First-principles data

CaGa2P2 [P6_3/mmc] ((0001) in-plane biaxial strain of +0.8%) was studied in HSE06@PBE, where its calculated band gap equals 0.71 eV.
Within DFT (PBE), SrPbSn2O6 [I-42m] is found to have a hole mass (harmonic mean over directions) of 1.292 m_e.
Within DFT (r2SCAN), Sr2Tl2NP [Pmmm] is found to have a lattice constant a of 4.543 Å, a lattice constant b of 4.987 Å, a lattice constant c of 7.438 Å, a density of 6.199 g/cm³, a mean distance to the nearest neighbour of 2.592 Å and a shortest distance from Sr to its first shell of neighbours of 3.011 Å.
Within PET-OMat-S (machine-learned potential), RbSrLaWO6 [F-43m] (remark: without LO-TO splitting) is found to have a top optical phonon of 825 cm-1.
Within PET-MAD-S 1.6 (machine-learned potential), SiGe3O8 [C2] ((010) in-plane biaxial strain of -1.6%) is found to have an energy relative to the unstrained cell of 1.025 meV/atom and a mean in-plane stress, positive in tension of -0.724 GPa.
Within MACE-MPA-0 (machine-learned potential), Hg2ZnTe3 [Imm2] (-2.25% uniaxial strain along [100]) is found to have a volume of 34.1 Å³/atom.
Within MACE-MPA-0+D3(BJ) (machine-learned potential), BiScSTe2 [R3m] is found to have an elastic constant C44 of 20.74 GPa and a Poisson's ratio (Hill average) of 0.273.
Within DFT (PBEsol), Sr2ZrRuO6 [I4/m] (at 4.5 GPa) is found to have a lattice constant a of 5.584 Å, a lattice constant c of 8.025 Å, a density of 6.152 g/cm³, a mean distance to the nearest neighbour of 2.093 Å, a shortest distance from Zr to its first shell of neighbours of 2.051 Å and a longest distance from Zr to its first shell of neighbours of 2.051 Å.
Within DFT (PBEsol), Ge2BiSb3Se8 [Pm] is found to have a volume of 26.3 Å³/atom.
ZrO2 [Pbcn] (cell parameters taken from TiO2) was studied in DFT (PBE), where its mean distance to the nearest neighbour equals 1.995 Å and its mean distance from the Zr site to its 6 nearest neighbours equals 2.084 Å.
A sheet of SnPtS2Se2 was studied in rSCAN, where its calculated smallest direct gap equals 1.377 eV.
Within DFT (PBE), ZnSnO3 [P2/c] ((001) in-plane biaxial strain of -1%) is found to have a volume of 11.6 Å³/atom.